First-principles data

Task: estimate the r²SCAN result for the (111) surface of L12 LaPd3 (Pm-3m) (ending in LaPd3 over LaPd3).
Answer: work function 3.5 eV

Task: estimate the HSE result for a C2H4LiO5P(001) slab (P2_1/c, #14) (H-terminated, with H (out of HO), O (out of HO), H, C, a half layer of O, P, a half layer of O, C, H (out of HO), O (out of HO), LiO and H beneath, from the bulk band edges).
Answer: IP 7.9 eV

Task: estimate the r²SCAN result for a TiCoNiIr(111) slab (Pmmm, #47) (TiCoNiIr-terminated, with TiCoNiIr beneath).
Answer: work function 4.8 eV

Task: estimate the r²SCAN result for dilute-limit La incorporation in tetragonal SRO (I4/mcm, #140) (remark: it replaces Sr; with a chemical potential of -5.42 eV for the replaced atom).
Answer: solution enthalpy referenced to the pure solute element -7.24 eV

Q: What does r²SCAN with HSE06 band edges give for a samarium interstitial in Sm2O2(CN2) (P-3m1, #164) (remark: further charges may be stable; 4f levels left out)?
A: The ε(3+/2+) − E_v is 2.72 eV, the E_c − ε(3+/2+) is 2.33 eV, the ε(2+/1+) − E_v is 2.73 eV, the E_c − ε(2+/1+) is 2.31 eV, the ε(1+/0) − E_v is 3.67 eV and the E_c − ε(1+/0) is 1.38 eV.

Q: What does r²SCAN+rVV10 with HSE06 band edges give for a missing germanium atom in LaInGeS4 (P2_1, #4) (in the growth that favours it most)?
A: The defect formation energy with E_F halfway between the VBM and CBM is 0.35 eV.

Task: estimate the DD-RSH-CAM result for substitutional lithium on the magnesium site in Mg4ZrN4 (P-1, #2) (site 2i at 0.24 1.0 0.08) (remark: further charges may be stable).
Answer: ε(0/1−) − E_v 1.04 eV and E_c − ε(0/1−) 1.81 eV

Task: estimate the r²SCAN with HSE06 band edges result for hydrogen at an interstitial site in AlN (aluminum nitride) (P4_2/mnm, #136).
Answer: ε(1+/1−) − E_v 3.41 eV and E_c − ε(1+/1−) 1.80 eV